Calculated properties

tetragonal ordered Sc$_{0.6}$In$_{0.4}$N [#139] by DFT-PBEsol => computed band gap 0.2 eV
WMoTe4 [P-3m1], +1.5% biaxial strain in the (0001) plane, other dimensions held by DFT (LDA) => computed band gap 0.7 eV
rhombohedral Li$_2$MgMn$_3$O$_8$ [#166] by LDA+U => computed band gap 1.5 eV
monoclinic Sn$_2$OF$_2$ [#12] by LAK => computed band gap 2.7 eV